DFT results

Crystal	Space group	Case	Method	Remark	Result	experiment
AgZnGaSe3	No. 8	-	r2SCAN	-	density ρ 5.49 g/cm3; energy relative to the most stable decomposition products 21 meV atom⁻¹; cohesive energy per atom 3.08 eV atom⁻¹	-
ZnIn3AsSe4	No. 1	-	HSE06	-	theoretical E_g (direct) 1.67 eV	-
B-tantalum(V) oxide	No. 15	-	r2SCAN+rVV10	-	density ρ 8.87 g/cm3; energy relative to the most stable decomposition products -132 meV atom⁻¹; cohesive energy per atom 7.55 eV atom⁻¹	Ta2O5 (phase not stated): cohesive energy 7.16 eV per atom (atomization enthalpy at 298 K, from measured heats, thermochemical cycle); Ta2O5 (rhombic): density 8.2 g/cm³
PdCr2O6	No. 58	-	r2SCAN+U	-	maximum on-site magnetic moment 1.75 μ_B; μ_0M_s 0.00 T; energy change from FM to the most stable non-FM ordering -3 meV per magnetic atom	-
LiSm2OsO6	No. 14	(011)-oriented surface	r2SCAN	may be polar	surface energy σ 1.28 J m-2	-
SrAg2Bi2	P4/nmm	-	r2SCAN	-	transport spin polarisation P_t (negative for minority spin) 0.00 %; minimum plasma frequency over all directions 1.56 eV; ω_p (maximum over directions) 4.97 eV; product of bulk resistivity and electron mean free path 26.1 10⁻¹⁶ Ω m²; resistivity times electron mean free path along the axis where the product is smallest 18.5 10⁻¹⁶ Ω m²; (ρλ)_max (worst axis) 150.2 10⁻¹⁶ Ω m²	-
dilithium cyanamide	No. 139	-	r2SCAN	-	density ρ 1.53 g/cm3; energy relative to the most stable decomposition products -367 meV atom⁻¹; cohesive energy per atom 4.83 eV atom⁻¹	density 1.51 g/cm³ (tetragonal)
Ba2NdAlO5	No. 4	-	r2SCAN	-	V/N 16.8 Å^3/atom	-